Computed values

formula; symmetry; case; method; result
α-quartz silica; -; P_Si-Ge_Si associate, charge +1, C1 symmetry, atom: the defect's P, with 4 O as neighbours; r²SCAN; "on-site force constant along the stiffest axis (all other atoms fixed) 69.0 eV/Å²; self-force constant along the middle principal axis with the rest of the lattice frozen 65.6 eV/Å²; lowest eigenvalue of the single-atom Hessian (all other atoms frozen) 63.0 eV/Å²"
Ge (germanium); -; H_i-Si_Ge associate, at the measured lattice, charge +1, C3v symmetry, atom: the defect's H, with 1 Si and 1 Ge as neighbours; r²SCAN; "on-site force constant along the stiffest axis (all other atoms fixed) 14.1 eV/Å²; self-force constant along the middle principal axis with the rest of the lattice frozen 0.46 eV/Å²; lowest eigenvalue of the single-atom Hessian (all other atoms frozen) 0.46 eV/Å²; decrease in harmonic zero-point energy on replacing hydrogen with deuterium 48 meV"
monoclinic HfO2; P21/c; N on O's site next to Sr on Hf's site, charge -1, at a 3-fold site of O, C1 symmetry, atom: the defect's N, with 1 O, 3 Hf and 1 Sr as neighbours; r²SCAN; "on-site force constant along the stiffest axis (all other atoms fixed) 32.0 eV/Å²; self-force constant along the middle principal axis with the rest of the lattice frozen 16.4 eV/Å²; lowest eigenvalue of the single-atom Hessian (all other atoms frozen) 5.34 eV/Å²"
GaN (gallium nitride); -; N_i-Al_Ga associate, charge -1, C1 symmetry, atom: the defect's Al, with 5 N as neighbours; r²SCAN; "on-site force constant along the stiffest axis (all other atoms fixed) 26.9 eV/Å²; self-force constant along the middle principal axis with the rest of the lattice frozen 19.9 eV/Å²; lowest eigenvalue of the single-atom Hessian (all other atoms frozen) 17.8 eV/Å²"
Si (silicon); -; C_i-Bi_Si associate, charge +1, Cs symmetry, atom: the defect's C, with 3 Si as neighbours; r²SCAN; "on-site force constant along the stiffest axis (all other atoms fixed) 36.1 eV/Å²; self-force constant along the middle principal axis with the rest of the lattice frozen 30.6 eV/Å²; lowest eigenvalue of the single-atom Hessian (all other atoms frozen) 1.46 eV/Å²"
InGaZnO4 (IGZO); #10; Si_Ga-N_O associate, Ga and Zn ordered in rows, charge +2, C1 symmetry, atom: the defect's Si, with 4 O and 1 N as neighbours; r²SCAN; "on-site force constant along the stiffest axis (all other atoms fixed) 44.6 eV/Å²; self-force constant along the middle principal axis with the rest of the lattice frozen 42.7 eV/Å²; lowest eigenvalue of the single-atom Hessian (all other atoms frozen) 22.2 eV/Å²"
HfZrO4 (HZO); #7; H_i-F_O associate, polar orthorhombic phase, Hf and Zr in alternate (001) planes, charge -2, at a 3-fold site of O, C1 symmetry, atom: the defect's H, with 2 Zr, 1 Hf, 3 O and 1 F as neighbours; r²SCAN; "on-site force constant along the stiffest axis (all other atoms fixed) 10.7 eV/Å²; self-force constant along the middle principal axis with the rest of the lattice frozen 6.01 eV/Å²; lowest eigenvalue of the single-atom Hessian (all other atoms frozen) 2.43 eV/Å²; decrease in harmonic zero-point energy on replacing hydrogen with deuterium 68 meV"
baddeleyite (zirconium dioxide); -; C_O-Al_Zr associate, charge +3, at a 3-fold site of O, C1 symmetry, atom: the defect's C, with 2 O and 1 Al as neighbours; r²SCAN; "on-site force constant along the stiffest axis (all other atoms fixed) 64.0 eV/Å²; self-force constant along the middle principal axis with the rest of the lattice frozen 51.5 eV/Å²; lowest eigenvalue of the single-atom Hessian (all other atoms frozen) 12.1 eV/Å²"
beta-Si3N4; P63/m; Si on N's site next to a vacancy of N, charge +2, C1 symmetry, atom: the defect's Si, with 1 N and 3 Si as neighbours; r²SCAN; "on-site force constant along the stiffest axis (all other atoms fixed) 30.9 eV/Å²; self-force constant along the middle principal axis with the rest of the lattice frozen 29.9 eV/Å²; lowest eigenvalue of the single-atom Hessian (all other atoms frozen) 13.7 eV/Å²"
alpha-aluminum oxide; #167; Mg_Al-C_O associate, charge +1, C1 symmetry, atom: the defect's C, with 2 O, 2 Al and 1 Mg as neighbours; r²SCAN; "on-site force constant along the stiffest axis (all other atoms fixed) 28.3 eV/Å²; self-force constant along the middle principal axis with the rest of the lattice frozen 22.3 eV/Å²; lowest eigenvalue of the single-atom Hessian (all other atoms frozen) 15.4 eV/Å²"
GaAs (gallium arsenide); -; H_i-Si_As associate, charge 0, nearly C3v symmetry, atom: the defect's Si, with 1 H and 3 Ga as neighbours; r²SCAN; "on-site force constant along the stiffest axis (all other atoms fixed) 16.0 eV/Å²; self-force constant along the middle principal axis with the rest of the lattice frozen 14.0 eV/Å²; lowest eigenvalue of the single-atom Hessian (all other atoms frozen) 14.0 eV/Å²"
AlN (aluminum nitride); -; C_N-Be_Al associate, charge 0, C3v symmetry, atom: the defect's Be, with 3 N as neighbours; r²SCAN; "on-site force constant along the stiffest axis (all other atoms fixed) 13.3 eV/Å²; self-force constant along the middle principal axis with the rest of the lattice frozen 13.3 eV/Å²; lowest eigenvalue of the single-atom Hessian (all other atoms frozen) 7.87 eV/Å²"
4H-silicon carbide; #186; H_i-H_i associate, 4H polytype, charge 0, C3v symmetry, atom: one of the defect's two H, with 1 H as neighbours; r²SCAN; "on-site force constant along the stiffest axis (all other atoms fixed) 33.4 eV/Å²; self-force constant along the middle principal axis with the rest of the lattice frozen 1.89 eV/Å²; lowest eigenvalue of the single-atom Hessian (all other atoms frozen) 1.83 eV/Å²; decrease in harmonic zero-point energy on replacing hydrogen with deuterium 69 meV"
AlAs (aluminum arsenide); -; H_i-V_As associate, charge -2, Cs symmetry, atom: the defect's H, with 2 Al as neighbours; r²SCAN; "on-site force constant along the stiffest axis (all other atoms fixed) 12.6 eV/Å²; self-force constant along the middle principal axis with the rest of the lattice frozen 0.72 eV/Å²; lowest eigenvalue of the single-atom Hessian (all other atoms frozen) 0.62 eV/Å²; decrease in harmonic zero-point energy on replacing hydrogen with deuterium 48 meV"
Si2N2O; Cmc21; N on O's site, charge -1, Cs symmetry, atom: the defect's N, with 2 Si as neighbours; r²SCAN; "on-site force constant along the stiffest axis (all other atoms fixed) 71.8 eV/Å²; self-force constant along the middle principal axis with the rest of the lattice frozen 11.6 eV/Å²; lowest eigenvalue of the single-atom Hessian (all other atoms frozen) 4.96 eV/Å²"
zircon-type hafnium silicate; -; P_Si-N_O associate, charge -2, Cs symmetry, atom: the defect's P, with 1 N, 2 O and 1 Si as neighbours; r²SCAN; "on-site force constant along the stiffest axis (all other atoms fixed) 64.6 eV/Å²; self-force constant along the middle principal axis with the rest of the lattice frozen 35.0 eV/Å²; lowest eigenvalue of the single-atom Hessian (all other atoms frozen) 31.0 eV/Å²"